First-principles data

BaCaNi (P21/m, no. 11) by GAM → bulk modulus 19 GPa
HgSe2Sn2Te (P3m1, no. 156) by PET-OMAD-S (machine-learned potential) → bulk modulus 52 GPa
AgTeTl (Pnma, no. 62) by PET-OMAD-S (machine-learned potential) → bulk modulus 43 GPa
ScAg4Al (F-43m) by DFT (PBEsol) → bulk modulus 108 GPa
Bi2CaSrZn (Cmc21, no. 36) by PET-OMat-S (machine-learned potential) → bulk modulus 32 GPa
Ag2CaP2Sr (P-3m1, no. 164) by PET-OMAD-S (machine-learned potential) → bulk modulus 62 GPa
orthorhombic BaH2 by DFT (PBEsol) → bulk modulus 32 GPa
Br2Cl4Fr2LiSc (I4/mmm, no. 139) by DFT (PBEsol) → bulk modulus 22 GPa
Ag2BaSn (R-3m, no. 166) by SevenNet-0 (machine-learned potential) → bulk modulus 36 GPa
Cu2MgSeSiTe3 (Cm, no. 8) by SevenNet-0 (machine-learned potential) → bulk modulus 48 GPa
CuHf (P4/nmm, no. 129) by HSE06 hybrid DFT → bulk modulus 126 GPa
Ba2Cd2Au4ZnHg (C222) by PET-MAD-S 1.6 (machine-learned potential) → bulk modulus 58 GPa
P2VW (Imm2, no. 44) by DFT (PBEsol) → bulk modulus 226 GPa
ZrAgGa (C2/m) by DFT (PBEsol) → bulk modulus 124 GPa
CsKRb2Ag4Te4 (I4mm) by MACE-MPA-0 (machine-learned potential) → bulk modulus 18 GPa
Cu4O4SSc4Se3 (P4mm, no. 99) by DFT (PBEsol) → bulk modulus 103 GPa
AuCsTe3 (C2/c, no. 15) by DFT (PBEsol) → bulk modulus 18 GPa
CuLaY2 (P4mm, no. 99) by SevenNet-l3i5 (machine-learned potential) → bulk modulus 43 GPa
Mo5Nb3 (Im-3m, no. 229) by r2SCAN meta-GGA → bulk modulus 238 GPa
PtSe6Sn2 (P-3m1, no. 164) by rev-vdW-DF2 → bulk modulus 40 GPa
Mg4Cu4AsP3 (I4mm) by MACE-MPA-0 (machine-learned potential) → bulk modulus 94 GPa
MgTiRuIr (F-43m) by DFT-LDA → bulk modulus 215 GPa
Hf2Pt2SbTl (I-42d, no. 122) by DFT (PBEsol) → bulk modulus 148 GPa
RuCu3Al4 (Cmmm) by MACE-MPA-0 (machine-learned potential) → bulk modulus 149 GPa
TiPt2Ga (P63/mmc) by DFT (PBEsol) → bulk modulus 202 GPa
Al4GeO8 (C2/m, no. 12) by rigid-ion Morse (force field) → bulk modulus 201 GPa
AgBiO8W2 (I-4, no. 82) by DFT (PBEsol) → bulk modulus 88 GPa
PdPt2Se3Te3 (R3, no. 146) by DFT (PBEsol) → bulk modulus 71 GPa
SrCu2Si (P63/mmc) by HSE06 hybrid DFT → bulk modulus 63 GPa
Ti2CrFe (Fm-3m) by DFT (PBEsol) → bulk modulus 177 GPa
Au2InPd (I-4m2, no. 119) by DFT (PBEsol) → bulk modulus 155 GPa
As3Cd2PSi2 (C2, no. 5) by MACE-MPA-0 (machine-learned potential) → bulk modulus 67 GPa